{"formula": "wurtzite AlN with B on 4.17% of the cation sites", "case": "(0001) film at 0% biaxial strain, one quasi-random Al46B2N48 cell, uniform polarization reversal through the layered hexagonal structure", "xc": "r2SCAN+rVV10", "volume per cation site (at the transition state) [Å³]": 18.45, "c/a ratio (at the transition state)": 1.455, "calculated band gap (at the transition state) [eV]": 4.1}
{"formula": "cubic (zinc blende) AlN with 4.17% cation substitution by Hf and 4.17% anion substitution by C", "case": "0 GPa, Al46Hf2C2N46 quasirandom supercell, single configuration", "xc": "r2SCAN+rVV10", "volume per cation site [Å³]": 21.26}
{"formula": "antimony-doped wurtzite GaN (8.33% of cation sites)", "case": "no applied stress, one quasirandom Ga44Sb4N48 supercell, lowest-energy route found for polarity inversion of 48 f.u., path unconstrained", "xc": "r2SCAN+rVV10", "remark": "the saddle is unconfirmed", "volume per cation site (at the transition state) [Å³]": 23.96, "c/a ratio (at the transition state)": 1.660, "calculated band gap (at the transition state) [eV]": 0.7}
{"formula": "yttrium-doped wurtzite Al0.75Sc0.25N (8.33% of cation sites)", "case": "(0001) thin film under +1% biaxial strain, one quasirandom Al32Sc12Y4N48 supercell", "xc": "r2SCAN+rVV10", "volume per cation site [Å³]": 23.69, "c/a ratio": 1.499, "mean internal parameter u": 0.4008, "mean in-plane stress (positive if tensile) [GPa]": 2.8}